At the rVV10 level, Nb1 Se6 Ti2 (R-3, #148) shows a density of states within about 0.2 eV of the Fermi energy of 0.540 states/eV per atom, a VRH shear modulus G of 25.34 GPa, a modulus of elasticity (Hill average) of 62.93 GPa, a C11 of 117.0 GPa, a C12 of 28.39 GPa and a C13 of 15.21 GPa.